Calculated properties

Within HSE06, a neutral vacancy on the O sublattice (V(O)) in α-quartz GeO₂ (net charge 0) (remark: this method missed its lab check) is found to have a formation energy relative to ½ O₂(g) of 3.20 eV.